DFT results

Pd5Ni7 in Cmmm | EAM (force field) | bulk modulus: 155 GPa
IrTeBr in P3m1 | rev-vdW-DF2 | bulk modulus: 35 GPa
CdZn4SeTe4 in Imm2 | SG4 | bulk modulus: 51 GPa
La2Bi2In2O in I4/mmm | DFT-PBEsol | bulk modulus: 47 GPa